Q: What does r2SCAN+rVV10 shifted to the HSE06 gap give for C8H10N2O7S in P-1?
A: The direct optical absorption onset E_onset at 1 μm⁻¹ is 4.17 eV, the theoretical onset–gap separation (E_onset − E_gap) is 0.00 eV, the direct optical absorption onset E_onset at 10 μm⁻¹ is 4.22 eV, the α_direct at λ = 589 nm is 0.00 per μm and the η_max of an ideal 0.5 μm thick solar cell (direct transitions only) is 0.0 %.

Q: What does r2SCAN+rVV10 shifted to the HSE06 gap give for C7H2NBr2Cl in P21/m?
A: The direct optical absorption onset E_onset at 1 μm⁻¹ is 4.12 eV, the theoretical onset–gap separation (E_onset − E_gap) is 0.10 eV, the direct optical absorption onset E_onset at 10 μm⁻¹ is 4.23 eV, the α_direct at λ = 589 nm is 0.00 per μm and the η_max of an ideal 0.5 μm thick solar cell (direct transitions only) is 0.0 %.

Task: estimate the r2SCAN+U shifted to the HSE06 gap result for cerium vanadium fluoride (CeVF6) in C2/m.
Answer: direct optical absorption onset E_onset at 1 μm⁻¹ 4.04 eV, theoretical onset–gap separation (E_onset − E_gap) 1.09 eV, direct optical absorption onset E_onset at 10 μm⁻¹ 6.78 eV, α_direct at λ = 589 nm 0.00 per μm and η_max of an ideal 0.5 μm thick solar cell (direct transitions only) 0.4 %

Task: estimate the r2SCAN shifted to the HSE06 gap result for magnesium zinc selenide (MgZn2Se3) in Cc.
Answer: direct optical absorption onset E_onset at 1 μm⁻¹ 2.82 eV, theoretical onset–gap separation (E_onset − E_gap) 0.03 eV, direct optical absorption onset E_onset at 10 μm⁻¹ 3.94 eV, α_direct at λ = 589 nm 0.00 per μm and η_max of an ideal 0.5 μm thick solar cell (direct transitions only) 6.7 %

Task: estimate the r2SCAN+rVV10 shifted to the HSE06 gap result for ordered Na0.5Li0.5SnBr3 in R3.
Answer: direct optical absorption onset E_onset at 1 μm⁻¹ 3.47 eV, theoretical onset–gap separation (E_onset − E_gap) 0.10 eV, direct optical absorption onset E_onset at 10 μm⁻¹ 3.72 eV, α_direct at λ = 589 nm 0.00 per μm and η_max of an ideal 0.5 μm thick solar cell (direct transitions only) 1.3 %

Task: estimate the r2SCAN shifted to the HSE06 gap result for Cs2TeOF4 in Cmcm.
Answer: direct optical absorption onset E_onset at 1 μm⁻¹ 6.69 eV, theoretical onset–gap separation (E_onset − E_gap) 0.03 eV, direct optical absorption onset E_onset at 10 μm⁻¹ 6.75 eV, α_direct at λ = 589 nm 0.00 per μm and η_max of an ideal 0.5 μm thick solar cell (direct transitions only) 0.0 %

Q: What does r2SCAN shifted to the HSE06 gap give for yttrium scandium aluminum sulfide (YSc2AlS6) in R3?
A: The direct optical absorption onset E_onset at 1 μm⁻¹ is 3.16 eV, the theoretical onset–gap separation (E_onset − E_gap) is 0.41 eV, the direct optical absorption onset E_onset at 10 μm⁻¹ is 3.33 eV, the α_direct at λ = 589 nm is 0.00 per μm and the η_max of an ideal 0.5 μm thick solar cell (direct transitions only) is 2.6 %.

Q: What does r2SCAN shifted to the HSE06 gap give for KEu(SO4)2·H2O in P21/c?
A: The direct optical absorption onset E_onset at 1 μm⁻¹ is 2.94 eV, the theoretical onset–gap separation (E_onset − E_gap) is 0.01 eV, the direct optical absorption onset E_onset at 10 μm⁻¹ is 3.03 eV, the α_direct at λ = 589 nm is 0.00 per μm and the η_max of an ideal 0.5 μm thick solar cell (direct transitions only) is 5.3 %.

Q: What does r2SCAN+U shifted to the HSE06 gap give for CuNi2(PO4)2 in P21/c?
A: The direct optical absorption onset E_onset at 1 μm⁻¹ is 4.07 eV, the theoretical onset–gap separation (E_onset − E_gap) is 0.16 eV, the direct optical absorption onset E_onset at 10 μm⁻¹ is 4.44 eV, the α_direct at λ = 589 nm is 0.00 per μm and the η_max of an ideal 0.5 μm thick solar cell (direct transitions only) is 0.0 %.

Task: estimate the r2SCAN+rVV10 shifted to the HSE06 gap result for C3H4KN3O4 in C2/m.
Answer: direct optical absorption onset E_onset at 1 μm⁻¹ 6.05 eV, theoretical onset–gap separation (E_onset − E_gap) 0.08 eV, direct optical absorption onset E_onset at 10 μm⁻¹ 6.12 eV, α_direct at λ = 589 nm 0.00 per μm and η_max of an ideal 0.5 μm thick solar cell (direct transitions only) 0.0 %

Q: What does r2SCAN+rVV10 shifted to the HSE06 gap give for KTlSiS3 in C2/m?
A: The direct optical absorption onset E_onset at 1 μm⁻¹ is 3.52 eV, the theoretical onset–gap separation (E_onset − E_gap) is 0.57 eV, the direct optical absorption onset E_onset at 10 μm⁻¹ is 3.73 eV, the α_direct at λ = 589 nm is 0.00 per μm and the η_max of an ideal 0.5 μm thick solar cell (direct transitions only) is 1.2 %.

Task: estimate the r2SCAN+rVV10 shifted to the HSE06 gap result for C2H10ClN2O2P in P21.
Answer: direct optical absorption onset E_onset at 1 μm⁻¹ 6.91 eV, theoretical onset–gap separation (E_onset − E_gap) 0.01 eV, direct optical absorption onset E_onset at 10 μm⁻¹ 7.36 eV, α_direct at λ = 589 nm 0.00 per μm and η_max of an ideal 0.5 μm thick solar cell (direct transitions only) 0.0 %

Q: What does r2SCAN+U shifted to the HSE06 gap give for CsFeSbF6 in P1?
A: The direct optical absorption onset E_onset at 1 μm⁻¹ is 5.60 eV, the theoretical onset–gap separation (E_onset − E_gap) is 1.54 eV, the direct optical absorption onset E_onset at 10 μm⁻¹ is 5.71 eV, the α_direct at λ = 589 nm is 0.00 per μm and the η_max of an ideal 0.5 μm thick solar cell (direct transitions only) is 0.0 %.

Task: estimate the r2SCAN shifted to the HSE06 gap result for Ba3Rh2WO9 in P63/mmc.
Answer: direct optical absorption onset E_onset at 1 μm⁻¹ 3.36 eV, theoretical onset–gap separation (E_onset − E_gap) 0.11 eV, direct optical absorption onset E_onset at 10 μm⁻¹ 3.77 eV, α_direct at λ = 589 nm 0.00 per μm and η_max of an ideal 0.5 μm thick solar cell (direct transitions only) 1.9 %

Task: estimate the r2SCAN+rVV10 shifted to the HSE06 gap result for strontium zinc selenide (Sr2ZnSe3) in Pnma.
Answer: direct optical absorption onset E_onset at 1 μm⁻¹ 2.97 eV, theoretical onset–gap separation (E_onset − E_gap) 0.08 eV, direct optical absorption onset E_onset at 10 μm⁻¹ 3.66 eV, α_direct at λ = 589 nm 0.00 per μm and η_max of an ideal 0.5 μm thick solar cell (direct transitions only) 4.8 %

Task: estimate the r2SCAN+rVV10 shifted to the HSE06 gap result for C15H19NO2 in P-1.
Answer: direct optical absorption onset E_onset at 1 μm⁻¹ 5.76 eV, theoretical onset–gap separation (E_onset − E_gap) 0.02 eV, direct optical absorption onset E_onset at 10 μm⁻¹ 5.84 eV, α_direct at λ = 589 nm 0.00 per μm and η_max of an ideal 0.5 μm thick solar cell (direct transitions only) 0.0 %

Q: What does r2SCAN+U+rVV10 shifted to the HSE06 gap give for sodium vanadium chloride (Na2VCl5) in C2/m?
A: The direct optical absorption onset E_onset at 1 μm⁻¹ is 3.01 eV, the theoretical onset–gap separation (E_onset − E_gap) is 0.03 eV, the direct optical absorption onset E_onset at 10 μm⁻¹ is 4.14 eV, the α_direct at λ = 589 nm is 0.00 per μm and the η_max of an ideal 0.5 μm thick solar cell (direct transitions only) is 1.5 %.

Task: estimate the r2SCAN+U+rVV10 shifted to the HSE06 gap result for calcium lead vanadium chloride (CaPbVCl6) in P-31c.
Answer: direct optical absorption onset E_onset at 1 μm⁻¹ 3.68 eV, theoretical onset–gap separation (E_onset − E_gap) 0.07 eV, direct optical absorption onset E_onset at 10 μm⁻¹ 4.05 eV, α_direct at λ = 589 nm 0.00 per μm and η_max of an ideal 0.5 μm thick solar cell (direct transitions only) 0.6 %

Task: estimate the r2SCAN+rVV10 shifted to the HSE06 gap result for YAgP2S6 in P-31c.
Answer: direct optical absorption onset E_onset at 1 μm⁻¹ 3.24 eV, theoretical onset–gap separation (E_onset − E_gap) 0.10 eV, direct optical absorption onset E_onset at 10 μm⁻¹ 3.84 eV, α_direct at λ = 589 nm 0.00 per μm and η_max of an ideal 0.5 μm thick solar cell (direct transitions only) 2.5 %

Q: What does r2SCAN shifted to the HSE06 gap give for SbO(PO4) in Fddd?
A: The direct optical absorption onset E_onset at 1 μm⁻¹ is 4.93 eV, the theoretical onset–gap separation (E_onset − E_gap) is 0.46 eV, the direct optical absorption onset E_onset at 10 μm⁻¹ is 5.83 eV, the α_direct at λ = 589 nm is 0.00 per μm and the η_max of an ideal 0.5 μm thick solar cell (direct transitions only) is 0.0 %.

Task: estimate the r2SCAN+U shifted to the HSE06 gap result for rubidium potassium uranium bromide (RbK2UBr6) in R3.
Answer: direct optical absorption onset E_onset at 1 μm⁻¹ 3.15 eV, theoretical onset–gap separation (E_onset − E_gap) 0.05 eV, direct optical absorption onset E_onset at 10 μm⁻¹ 3.41 eV, α_direct at λ = 589 nm 0.00 per μm and η_max of an ideal 0.5 μm thick solar cell (direct transitions only) 1.8 %

Task: estimate the r2SCAN shifted to the HSE06 gap result for lithium copper tungsten oxide (Li4CuWO6) in C2.
Answer: direct optical absorption onset E_onset at 1 μm⁻¹ 3.49 eV, theoretical onset–gap separation (E_onset − E_gap) 0.09 eV, direct optical absorption onset E_onset at 10 μm⁻¹ 4.72 eV, α_direct at λ = 589 nm 0.00 per μm and η_max of an ideal 0.5 μm thick solar cell (direct transitions only) 0.7 %

Task: estimate the r2SCAN+U shifted to the HSE06 gap result for cesium strontium uranium oxide (Cs2SrU2O7) in I4/mmm.
Answer: direct optical absorption onset E_onset at 1 μm⁻¹ 5.15 eV, theoretical onset–gap separation (E_onset − E_gap) 1.39 eV, direct optical absorption onset E_onset at 10 μm⁻¹ 5.42 eV, α_direct at λ = 589 nm 0.00 per μm and η_max of an ideal 0.5 μm thick solar cell (direct transitions only) 0.1 %

Task: estimate the r2SCAN+U shifted to the HSE06 gap result for CeH2CP2O6 in C2/m.
Answer: direct optical absorption onset E_onset at 1 μm⁻¹ 3.08 eV, theoretical onset–gap separation (E_onset − E_gap) 0.04 eV, direct optical absorption onset E_onset at 10 μm⁻¹ 3.27 eV, α_direct at λ = 589 nm 0.00 per μm and η_max of an ideal 0.5 μm thick solar cell (direct transitions only) 3.7 %

Q: What does r2SCAN shifted to the HSE06 gap give for thallium uranium fluoride (Tl2UF8) in I4/mmm?
A: The direct optical absorption onset E_onset at 1 μm⁻¹ is 2.79 eV, the theoretical onset–gap separation (E_onset − E_gap) is 0.04 eV, the direct optical absorption onset E_onset at 10 μm⁻¹ is 2.94 eV, the α_direct at λ = 589 nm is 0.00 per μm and the η_max of an ideal 0.5 μm thick solar cell (direct transitions only) is 7.0 %.

Q: What does r2SCAN shifted to the HSE06 gap give for KTiIO6 in P312?
A: The direct optical absorption onset E_onset at 1 μm⁻¹ is 4.48 eV, the theoretical onset–gap separation (E_onset − E_gap) is 0.71 eV, the direct optical absorption onset E_onset at 10 μm⁻¹ is 4.85 eV, the α_direct at λ = 589 nm is 0.00 per μm and the η_max of an ideal 0.5 μm thick solar cell (direct transitions only) is 0.0 %.

Q: What does r2SCAN shifted to the HSE06 gap give for La4NS3Cl3 in P63mc?
A: The direct optical absorption onset E_onset at 1 μm⁻¹ is 4.15 eV, the theoretical onset–gap separation (E_onset − E_gap) is 0.11 eV, the direct optical absorption onset E_onset at 10 μm⁻¹ is 4.35 eV, the α_direct at λ = 589 nm is 0.00 per μm and the η_max of an ideal 0.5 μm thick solar cell (direct transitions only) is 0.0 %.

Q: What does r2SCAN shifted to the HSE06 gap give for AcCoIO6 in P312?
A: The direct optical absorption onset E_onset at 1 μm⁻¹ is 3.08 eV, the theoretical onset–gap separation (E_onset − E_gap) is 0.09 eV, the direct optical absorption onset E_onset at 10 μm⁻¹ is 3.82 eV, the α_direct at λ = 589 nm is 0.00 per μm and the η_max of an ideal 0.5 μm thick solar cell (direct transitions only) is 3.5 %.

Task: estimate the r2SCAN+rVV10 shifted to the HSE06 gap result for ordered LaI0.5Cl2.5 in Pm.
Answer: direct optical absorption onset E_onset at 1 μm⁻¹ 4.78 eV, theoretical onset–gap separation (E_onset − E_gap) 0.09 eV, direct optical absorption onset E_onset at 10 μm⁻¹ 4.87 eV, α_direct at λ = 589 nm 0.00 per μm and η_max of an ideal 0.5 μm thick solar cell (direct transitions only) 0.0 %

Q: What does r2SCAN+rVV10 shifted to the HSE06 gap give for AgC3O2N4H3 in P-1?
A: The direct optical absorption onset E_onset at 1 μm⁻¹ is 4.86 eV, the theoretical onset–gap separation (E_onset − E_gap) is 0.16 eV, the direct optical absorption onset E_onset at 10 μm⁻¹ is 5.34 eV, the α_direct at λ = 589 nm is 0.00 per μm and the η_max of an ideal 0.5 μm thick solar cell (direct transitions only) is 0.0 %.

Q: What does r2SCAN shifted to the HSE06 gap give for BaV2SiO8 in C2/m?
A: The direct optical absorption onset E_onset at 1 μm⁻¹ is 4.80 eV, the theoretical onset–gap separation (E_onset − E_gap) is 0.21 eV, the direct optical absorption onset E_onset at 10 μm⁻¹ is 4.94 eV, the α_direct at λ = 589 nm is 0.00 per μm and the η_max of an ideal 0.5 μm thick solar cell (direct transitions only) is 0.0 %.

Q: What does r2SCAN shifted to the HSE06 gap give for BaTi(PO4)2 in P-3m1?
A: The direct optical absorption onset E_onset at 1 μm⁻¹ is 4.22 eV, the theoretical onset–gap separation (E_onset − E_gap) is 0.16 eV, the direct optical absorption onset E_onset at 10 μm⁻¹ is 4.60 eV, the α_direct at λ = 589 nm is 0.00 per μm and the η_max of an ideal 0.5 μm thick solar cell (direct transitions only) is 0.0 %.